Simulation summary

According to r2SCAN on r2SCAN+rVV10 geometries, a C atom (in C5H9N2, which has no bond to the surface; bonded to H and 2 N) of reacted 1,3-dimethylimidazol-2-ylidene (turned into C5H9N2 (with H from the slab, with no bond to the surface)) on Ru(0001) slab with H adatoms in threefold fcc sites at full monolayer coverage (coverage 0.99 per nm²) (remark: other products may be lower) has a Q<sub>Bader</sub> of C (ground state) of 1.06 e.